PET-OMAD-S (machine-learned potential) predicts that InPd5Sb [P4/mmm, tetragonal] has a lowest optical phonon frequency at Γ (imaginary shown as negative) of 94.53 1/cm.
DFT (r2SCAN) predicts that HfW4Zr [F-43m, cubic] has an average volume per atom of 18 Å³ per atom.